Within DFT-r2SCAN, the (110) surface of SrRuO3 [C2221] (ending in Sr over O) is found to have a directionally averaged tensile surface stress of -0.1 N/m.

A (010) slab of F<sub>2</sub>Ge [P2<sub>1</sub>2<sub>1</sub>2<sub>1</sub>, no. 19] (top layer half a layer of Ge, then F, F, F, F, 2 Ge and F) was studied in r²SCAN+rVV10, where its directionally averaged tensile surface stress equals 0.2 N/m.

Within DFT-r2SCAN, a (114) slab of Mn<sub>3</sub>O<sub>2</sub>Sb<sub>2</sub>Sr<sub>2</sub> [I4/mmm, no. 139] (top layer half a layer of Mn, then SrSb) is found to have a directionally averaged tensile surface stress of 0.5 N/m.

Within r²SCAN+rVV10, a (110) slab of Ba<sub>3</sub>MgO [Pm-3m, no. 221] (top layer half a layer of Ba, then BaMgO) is found to have a directionally averaged tensile surface stress of 0.1 N/m.

The (001) surface of NaMgAs [P4/nmm] (ending in Na over As) was studied in DFT-r2SCAN, where its directionally averaged tensile surface stress equals 0.5 N/m.

A (100) slab of Ga [Cmce, no. 64] (top layer Ga, then Ga) was studied in DFT-r2SCAN, where its directionally averaged tensile surface stress equals 0.9 N/m.

Within DFT-r2SCAN, a (010) slab of Hg<sub>2</sub>S<sub>3</sub>Zn [Cmc2<sub>1</sub>, no. 36] (top layer S, then Hg<sub>2</sub>ZnS<sub>2</sub>) is found to have a directionally averaged tensile surface stress of 0.0 N/m.

The (131) surface of Ba5LaS6 [C2/m] (ending in S over Ba5LaS4) was studied in r²SCAN+rVV10, where its directionally averaged tensile surface stress equals 0.8 N/m.

A (001) slab of F<sub>3</sub>InMn [P-1, no. 2] (top layer In, then F) was studied in r²SCAN+U+rVV10, where its directionally averaged tensile surface stress equals 1.0 N/m.

Within r²SCAN+rVV10, a (10-10) slab of BaMg<sub>2</sub>Sb<sub>2</sub> [P-3m1, no. 164] (top layer half a layer of Ba, then MgSb) is found to have a directionally averaged tensile surface stress of -0.1 N/m.

A (102) slab of Er<sub>2</sub>InRu [P4/mmm, no. 123] (top layer Er, then RuIn) was studied in DFT-r2SCAN, where its directionally averaged tensile surface stress equals 1.8 N/m.

A (111) slab of Heusler AlTiZr<sub>2</sub> (top layer half a layer of Al, then Zr) was studied in DFT-r2SCAN, where its directionally averaged tensile surface stress equals 2.4 N/m.

Within DFT-r2SCAN, a (001) slab of Ga<sub>3</sub>Ti<sub>2</sub>Zn [Cmmm, no. 65] (top layer half a layer of ZnGa<sub>2</sub>, then Ti<sub>2</sub>Ga) is found to have a directionally averaged tensile surface stress of 1.8 N/m.

Within DFT-r2SCAN, a (010) slab of BaBiClO<sub>2</sub> [Cmcm, no. 63] (top layer Cl, then Ba) is found to have a directionally averaged tensile surface stress of -0.3 N/m.

A (011) slab of InRu<sub>2</sub>Y<sub>2</sub> [Immm, no. 71] (top layer half a layer of In, then YRu) was studied in DFT-r2SCAN, where its directionally averaged tensile surface stress equals 1.2 N/m.

A (010) slab of Ge<sub>5</sub>Te<sub>6</sub> [C2/m, no. 12] (top layer half a layer of GeTe<sub>2</sub>, then Ge) was studied in r²SCAN+rVV10, where its directionally averaged tensile surface stress equals 0.1 N/m.

A (10-1) slab of Au<sub>2</sub>Ba<sub>8</sub>PtRh [P2/m, no. 10] (top layer 2 Ba, then 2 Ba and RhPtAu<sub>2</sub>) was studied in DFT-r2SCAN, where its directionally averaged tensile surface stress equals 0.2 N/m.

Within DFT-r2SCAN, a (10-11) slab of Cu<sub>2</sub>GaInO<sub>4</sub> [P-3m1, no. 164] (top layer half a layer of In, then O) is found to have a directionally averaged tensile surface stress of 1.4 N/m.

Within DFT-r2SCAN, a (100) slab of Ru<sub>2</sub>Y<sub>5</sub> [C2/c, no. 15] (top layer Y, then Ru) is found to have a directionally averaged tensile surface stress of 1.3 N/m.

A (110) slab of La<sub>3</sub>MgO [Pm-3m, no. 221] (top layer half a layer of La, then LaMgO) was studied in r²SCAN+rVV10, where its directionally averaged tensile surface stress equals 0.5 N/m.

A (100) slab of CuPrSb<sub>2</sub> [P4/nmm, no. 129] (top layer CuPrSb2, then CuPrSb2) was studied in DFT-r2SCAN, where its directionally averaged tensile surface stress equals 0.6 N/m.

A (100) slab of CsCl-type SmTl (top layer half a layer of Sm, then Tl) was studied in DFT-r2SCAN, where its directionally averaged tensile surface stress equals 0.2 N/m.

Within DFT-r2SCAN, a (10-11) slab of MgNa<sub>2</sub>Sn [P6<sub>3</sub>/mmc, no. 194] (top layer Na, then NaMg) is found to have a directionally averaged tensile surface stress of 0.4 N/m.

Within DFT-r2SCAN, a (100) slab of In<sub>4</sub>PbSr<sub>3</sub> [Cmcm, no. 63] (top layer In4PbSr3, then In4PbSr3) is found to have a directionally averaged tensile surface stress of 0.5 N/m.

A (131) slab of C<sub>6</sub>MoTi<sub>5</sub> [C2/m, no. 12] (top layer C6MoTi5, then C6MoTi5) was studied in DFT-r2SCAN, where its directionally averaged tensile surface stress equals 3.3 N/m.

Within DFT-r2SCAN, a (0001) slab of hexagonal diamond Si [P6<sub>3</sub>/mmc, no. 194] (top layer Si, then Si) is found to have a directionally averaged tensile surface stress of -0.8 N/m.

Within DFT-r2SCAN, the (100) surface of Eu2PdH4 [Pnma] (ending in half a plane of Eu2H2 over Eu, 3 H, Pd, Pd, 3 H, Eu and Eu2H2) (remark: The ionisation energy lies outside the usual range, so it may be wrong) is found to have a directionally averaged tensile surface stress of 1.0 N/m.

A (20-1) slab of O<sub>6</sub>Sr<sub>2</sub>TaZr [C2/m, no. 12] (top layer half a layer of Zr, then 2 O) was studied in DFT-r2SCAN, where its directionally averaged tensile surface stress equals 0.5 N/m.

The (111) surface of IrIn3 [P42/mnm] (ending in half a plane of In over In) was studied in DFT-r2SCAN, where its directionally averaged tensile surface stress equals 1.9 N/m.

Within DFT-r2SCAN, a (001) slab of MnP-type RhSb (top layer Sb, then Rh) is found to have a directionally averaged tensile surface stress of 1.9 N/m.

Within DFT-r2SCAN, a (101) slab of AlPtTm [Pnma, no. 62] (top layer TmPt, then Tm) is found to have a directionally averaged tensile surface stress of 2.0 N/m.

A (11-20) slab of AgInS<sub>2</sub> [R-3m, no. 166] (top layer AgInS<sub>2</sub>, then AgInS<sub>2</sub>) was studied in DFT-r2SCAN, where its directionally averaged tensile surface stress equals -0.7 N/m.